Simulation summary

Q: What does TM give for ordered RhAl<sub>0.5</sub>Ga<sub>0.5</sub> [P2<sub>1</sub>] (remark: doubtful: it includes the strain energy of another functional's geometry)?
A: The energy of mixing from RhAl and RhGa in the P213 structure is 0.551 meV/atom.